DFT results

[DFT-r2SCAN] Sc3PdGaAl2Ge2 (Amm2): modulus of the gallium nuclear quadrupole coupling e²Qq/h = 22.7 MHz, highest NQR transition frequency for Ga = 11.4 MHz, principal component of the electric field gradient at the aluminum site = -1.77 ×10²¹ V/m², η of the EFG at Al = 0.47, modulus of the aluminum nuclear quadrupole coupling e²Qq/h = 6.26 MHz, highest NQR transition frequency for Al = 1.81 MHz
[r2SCAN+rVV10] Ba2LaMnSe5 (Cmc21): mean atomic volume = 30.1 A^3/atom
[r2SCAN+rVV10] Cs2HgZrSe4 (Fddd): E_hull = 37 meV per atom, E_coh per atom = 3.65 eV/atom, density = 4.99 g cm⁻³, formation energy with SOC = -1.269 eV/atom
[DFT-r2SCAN] MgIrSn (F-43m): nearest-neighbour Ir–Sn distance = 2.70 angstrom, nearest-neighbour Mg–Ir distance = 2.70 angstrom
[r2SCAN+rVV10] Mo2TeSe2S (P3m1): ε′(633 nm) = 18, imaginary permittivity ε″ at 633 nm = 9.3
[DFT-r2SCAN] BaCu2In5 (Immm): modulus of the copper nuclear quadrupole coupling e²Qq/h = 4.51 MHz, highest NQR transition frequency for Cu = 2.27 MHz
[r2SCAN+U] Li5Ni4MnO10 (P-1): spin splitting between the valence band edges = 0.81 eV, fully spin-polarised energy range at the bottom of the conduction band = 1.39 eV
[DFT-r2SCAN] Sr2Au4In3Al (P-4m2): plasma energy = 5.00 eV, RMS Fermi velocity = 7.43 ×10⁵ m/s, λ × ρ_0 = 15.1 ×10⁻¹⁶ Ω m², minimum plasma frequency = 3.54 eV, max. plasma freq. = 5.58 eV, product of resistivity and electron mean free path along the most favourable axis = 11.8 ×10⁻¹⁶ Ω m²
[r2SCAN+rVV10] C4H3Cl4O4Rb (P-1): principal component of the electric field gradient at the rubidium site = 3.23 ×10²¹ V/m², η of the EFG at Rb = 0.65, modulus of the rubidium nuclear quadrupole coupling e²Qq/h = 10.4 MHz, highest NQR transition frequency for Rb = 5.57 MHz
[DFT-r2SCAN] PdAu6Ga (I4/mmm): density of states at the Fermi level with spin-orbit coupling = 0.29 per eV per atom
[DFT-r2SCAN] Cs3CaHg2F9 (P-3m1): avg. Bader charge (Cs) = 0.92 e, avg. Bader charge (Ca) = 1.66 e, avg. Bader charge (Hg) = 1.31 e, avg. Bader charge (F) = -0.78 e
[DFT-r2SCAN] Hf4AlAs (I422): absorption cross section per unit volume of a small sphere in water from 400 to 700 nm = 14 μm²/μm³, absorption cross section per unit volume of a small sphere in water from 700 to 1350 nm = 5.3 μm²/μm³